DFT results

At the r²SCAN level, an In atom (bonded to 6 O; to 5 O without the defect; 2.95 Å from the defect) at interstitial H (charge -1; as a hydroxyl; nearest metals Zn at 2.4 Å, In at 2.6 Å, In at 2.7 Å, In at 3.0 Å and In at 3.3 Å) in amorphous InGaZnO_x (In/Ga/Zn molar ratio 4/1/1) (remark: not checked against measurements; a learned potential made the glass; metals trap two of the electrons, and in HSE06 such forms are almost never as stable as charge +1; includes a lasting rearrangement of the glass; without the cell's charged background, about 0.2 eV higher per unit of positive charge; with the core hole its sign may differ) shows an initial-state In 1s core-level binding energy shift relative to the In average in the defect-free film of 0.26 eV and a ΔEB(In 1s, initial state) with respect to the same site in the defect-free cell of 0.13 eV.
At the r²SCAN level, an In atom (bonded to 5 O; to 6 O without the defect; 3.07 Å from the defect) at an O vacancy (charge 0; the missing O was bonded to 2 In and 2 Zn; nearest metals In at 1.5 Å, Zn at 1.8 Å, Zn at 2.2 Å, Ga at 3.0 Å and In at 3.1 Å) in amorphous InGaZnO_x (In/Ga/Zn molar ratio 1/1/4) (remark: not checked against measurements; a learned potential made the glass; with the core hole its sign may differ) shows an initial-state In 1s core-level binding energy shift relative to the In average in the defect-free film of 0.24 eV and a ΔEB(In 1s, initial state) with respect to the same site in the defect-free cell of 0.43 eV.